Task: estimate the DFT-r2SCAN result for Sc₂Zr₃S₇ (P1̄).
Answer: density 4.05 g/cc, formation energy ΔE_cp relative to the most competing phases 33 meV/atom, cohesive energy 5.79 eV per atom and electronic density of states at the Fermi level N(E_F) 0.41 per eV per atom

Task: estimate the r2SCAN+rVV10 result for Cd2ZnTe3 (Imm2).
Answer: density 5.77 g/cc, formation energy ΔE_cp relative to the most competing phases 6 meV/atom and cohesive energy 2.49 eV per atom

Q: What does DFT-r2SCAN give for LaAuPb₂ (P4/nmm)?
A: The density is 11.18 g/cc and the electronic density of states at the Fermi level N(E_F) is 0.487 per eV per atom.

Task: estimate the r2SCAN+rVV10 result for LaBi₃S₆ (Pmn2₁).
Answer: density 6.36 g/cc, formation energy ΔE_cp relative to the most competing phases 17 meV/atom and cohesive energy 4.00 eV per atom

Task: estimate the r2SCAN+rVV10 result for SiSe₂ (I4̄2d).
Answer: density 4.03 g/cc, formation energy ΔE_cp relative to the most competing phases -500 meV/atom and cohesive energy 3.91 eV per atom
Measurements on SiSe2 (phase not stated) find a density of 3.665 g/cm³ and a cohesive energy of 3.61 eV per atom (heats of formation).

Task: estimate the DFT-r2SCAN result for KNaSn₂I₆ (R3).
Answer: density 4.07 g/cc and cohesive energy 2.53 eV per atom

Task: estimate the r2SCAN+D4 result for Li₂Ti₃(N₃)N₄ (R3̄m).
Answer: density 3.71 g/cc and electronic density of states at the Fermi level N(E_F) 0.19 per eV per atom

Task: estimate the r2SCAN+rVV10 result for CsKCl₂ (P4/mmm).
Answer: density 3.35 g/cc, formation energy ΔE_cp relative to the most competing phases 33 meV/atom and cohesive energy 3.36 eV per atom

Q: What does DFT-PBE give for Na2ZnI4 (P21)?
A: The density is 3.53 g/cc, the formation energy ΔE_cp relative to the most competing phases is 31 meV/atom and the cohesive energy is 2.18 eV per atom.

Q: What does r2SCAN+rVV10 give for TaNbSe₆ (P2₁/m)?
A: The density is 7.11 g/cc, the formation energy ΔE_cp relative to the most competing phases is 0 meV/atom, the cohesive energy is 4.70 eV per atom and the electronic density of states at the Fermi level N(E_F) is 0.19 per eV per atom.

Q: What does DFT-r2SCAN give for Na₃BiS₄ (I4̄3m)?
A: The density is 3.58 g/cc, the formation energy ΔE_cp relative to the most competing phases is 158 meV/atom and the cohesive energy is 2.95 eV per atom.

Task: estimate the DFT-r2SCAN result for Sr₃O(O₂)₂ (Cm).
Answer: density 4.73 g/cc

Task: estimate the r2SCAN+rVV10 result for Cs₃Mg₂Cl₇ (I4/mmm).
Answer: density 3.37 g/cc, formation energy ΔE_cp relative to the most competing phases 5 meV/atom and cohesive energy 3.61 eV per atom

Task: estimate the optB86b-vdW result for Ge₂Br₃Cl (P2₁).
Answer: density 4.01 g/cc and formation energy ΔE_cp relative to the most competing phases 26 meV/atom

Task: estimate the DFT-r2SCAN result for Hg2Sn3F14 (I4/m).
Answer: density 5.09 g/cc, formation energy ΔE_cp relative to the most competing phases 32 meV/atom and cohesive energy 3.57 eV per atom

Task: estimate the r2SCAN+rVV10 result for Ag₃TeI (Cc).
Answer: density 7.28 g/cc, formation energy ΔE_cp relative to the most competing phases 40 meV/atom and cohesive energy 2.81 eV per atom